DFT results

We ran ωB97M-V//r²SCAN+rVV10 on the reaction O-H* + SiH3Cl → O-SiH2Cl* + H2 on amorphous SiO2 with 4.1 OH per nm² (1.45 nm² cell) (remark: r2SCAN+rVV10 missed its lab check on barriers; one patch of a glass that a learned potential made; the slab has a lower form) and found that its activation barrier (from the adsorbed state) is 1.32 eV and its transition-state energy (relative to the separated reactants) is 0.73 eV.
When the etch step (*Ge)2GeF2 → the surface without it + GeF2(g) (GeF2 leaving; once the site has reacted with 1 F2) on Si0.5Ge0.5(100) (2×1) reconstruction with one F on each atom of the dimers (1.22 nm² surface cell) is calculated with rev-vdW-DF2//r²SCAN+rVV10 (remark: r2SCAN+rVV10 missed its lab check on barriers; one random arrangement of the alloy), the activation barrier is 0.90 eV, the reverse barrier (from an intermediate) is 0.60 eV and the overall barrier (largest rise from any state to a later one, desorption included) is 1.45 eV.
We ran HSE06-D3(BJ)//r²SCAN+rVV10 on the etch step (*Si)SiH2Cl + HF(g) → *SiH + SiH2ClF(g) (HF breaking the last Si-Si back bond) on Si(111) whose top-layer Si atoms each carry one H (1.15 nm² surface cell) (remark: r2SCAN+rVV10 missed its lab check on barriers) and found that its activation barrier (from the adsorbed state) is 1.66 eV, its transition-state energy (relative to the separated reactants) is 1.43 eV and its reverse barrier (from the adsorbed products) is 2.47 eV.
When the reaction GaMe3 → GaMe2* + Me* (GaMe3 = trimethylgallium) on amorphous HfO2 with 6.7 OH per nm² (1.19 nm² cell) is calculated with HSE06-D3(BJ)//r²SCAN+rVV10 (remark: r2SCAN+rVV10 missed its lab check on barriers; one patch of a glass that a learned potential made), the activation barrier (from the adsorbed state) is 0.81 eV and the transition-state energy (relative to the separated reactants) is -0.43 eV.
When the reaction Mg-O + H2O → Mg-OH + H-O of one molecule with one Mg-O bond in CaMgSi2O6 in the amorphous state (at one 2.02 Å bond picked for a low transition state and for a low product, with the attacked Mg bonded to 5 O, and the leaving O to 1 Si, 1 Mg and 1 Ca at angles of 88° and 118° to the bond) is calculated with r²SCAN on r²SCAN+rVV10 geometries (remark: barely checked against measurements; a learned potential made the glass; other bonds change too; probably about 0.2 eV too low, to judge by coupled cluster on molecules; the search is unsure in glasses with a metal; includes the molecule's move from another atom, where it may react more easily; the attacked bond doesn't fully break), the activation barrier (from the molecule's lowest state beside the bond) is 0.32 eV.
We ran r²SCAN+rVV10 on the reaction Mo(CO)5* + H2 → Mo(CO)5(H2) (which leaves the surface) on β-Si3N4(0001) with 6.0 OH and 6.0 NH per nm², carrying the product of Mo(CO)6 → Mo(CO)5* + CO (1.50 nm² cell) (remark: not checked against measurements; the saddle may be that of another motion; the slab has a lower form) and found that its activation barrier (from the adsorbed state) is 0.64 eV and its transition-state energy (relative to the separated reactants) is 0.55 eV.
We ran HSE06-D3(BJ)//r²SCAN+rVV10 on the reaction O-H* + Mo(PhEt)2 → O-Mo(PhEt)(PhEt·H)* (Mo(PhEt)2 = bis(ethylbenzene)molybdenum) at a full inhibitor layer of aniline (bound by aniline + OH* → C6H6N* + H2O; 4.5 per nm²) on amorphous Al2O3 surface with an OH density of 7.2 nm⁻² (1.11 nm² supercell) (remark: not checked against measurements; a structure isn't fully relaxed; a surface atom is drawn up, over an unknown barrier; crowded by its periodic images; from a constrained structure, not a true saddle; one patch of a glass that a learned potential made; the slab has a lower form) and found that its activation barrier (from the adsorbed state) is 9.86 eV.
When the etch step CCl4(g) → CCl3 (on 2 Pd) + Cl (on 3 Pd), where the CCl3 is held only through its Cl, with no bond from its C to the surface (CCl4 breaking its C-Cl bond) on Pd(111) at zero adsorbate coverage (1.05 nm² surface cell) is calculated with r²SCAN+rVV10 (remark: not checked against measurements; a barrierless path may exist; r2SCAN+rVV10's magnetism here may be an artefact), the activation barrier (from the adsorbed state) is 0.12 eV, the transition-state energy (relative to the separated reactants) is -0.91 eV and the overall barrier (largest rise from any state to a later one) is 0.12 eV.
When the reaction PH3(g) → PH2* + H* (dissociative adsorption; PH2 goes to the Si atom and H to the C atom) at an atom of a step's edge and a top atom bonded to it (bare Si and bare C) on otherwise H-covered 4H-SiC(000-1) with bilayer steps (2.62 nm² cell) is calculated with ωB97M-V//r²SCAN+rVV10 (remark: r2SCAN+rVV10 missed its lab check on barriers), the activation barrier (from the adsorbed state) is 0.77 eV, the transition-state energy (relative to the separated reactants) is -0.02 eV and the reverse barrier is 2.96 eV.
When the reaction O-H* + HfCp2Me2 → O-Hf(C5H5)Me2* + CpH (HfCp2Me2 = bis(cyclopentadienyl)dimethylhafnium) on TiN(111) with a full monolayer of O at the next-layer N lattice sites and 1/3 ML H bonded to O (0.93 nm² supercell) is calculated with optB88-vdW//r²SCAN+rVV10 (remark: r2SCAN+rVV10 missed its lab check on barriers; a lower path may exist; a structure isn't fully relaxed; crowded by its periodic images; the path was followed in a higher electronic state; the saddle may be that of another motion), the activation barrier (from the adsorbed state) is 1.53 eV and the transition-state energy (relative to the separated reactants) is 0.44 eV.
When the reaction Ga(CH3)2* + H* → GaCH3* + CH4(g) (elimination from an adsorbed fragment; the group's CH3 leaves with the other site's H) at two bonded surface atoms (Ga-H and N-Ga(CH3)2) on otherwise clean (10-10)-oriented GaN surface (1.32 nm² surface cell) is calculated with HSE06-D3(BJ)//r²SCAN+rVV10 (remark: not checked against measurements), the activation barrier is 2.36 eV and the reverse barrier (from the adsorbed products) is 1.78 eV.